formula	case	method	remark	infrared intensity (per cell, field normal to the surface) [km/mol]
α-cristobalite SiO$_{2}$(101) surface with 4.9 single silanol groups per nm²	band of the bend of OH bonded to Si (the higher in wavenumber of 2 such; one mode per cell) at the reacting site before the step O-Ru(EtCp)* + N2H4 → O-Ru(NHNH2)* + EtCpH (earlier: Ru(EtCp)(dmpd) binds at O-H and loses dmpd as Hdmpd; dmpd = 2,4-dimethylpentadienyl), cell area 1.6 nm²	r2SCAN+rVV10	not checked against measurements	41